Computed values

gaseous MoCl2F2 | PBE0-D3(BJ)//ωB97X-D3(BJ) (remark: the singlet is spin-contaminated, so the true gap may be twice this) | singlet–triplet gap (E_S − E_T) 36.7 kJ mol⁻¹
gaseous Ir(OOH)Cl2 | r2SCAN-D4//ωB97X-D3(BJ) (remark: a ground state's spin is unsure; strong spin-orbit coupling is left out) | singlet–triplet gap (E_S − E_T) -10.3 kJ mol⁻¹